Simulation summary

Pd3PtSe4S4 (space group P-1, No. 2); TPSS (remark: doubtful: it includes the strain energy of another functional's geometry); formation energy -0.17 eV per atom
Mg6CdO7 (space group R-3m), Cl substituting for O (site 1 of 4), 14.3% Cl; r2SCAN; lattice constant a 3.155 Å; lattice constant c 59.39 Å; mean distance from the doped site to its 6 nearest neighbours 2.816 Å; change in volume per atom 24.07 %
HfTaSe2Te2 (space group Pm); PBE+D3(BJ); volume 24.4 Å³ per atom
HfSi, (10-10) slab, roughly 13 angstroms thick; PBE; calculated band gap 0.00 eV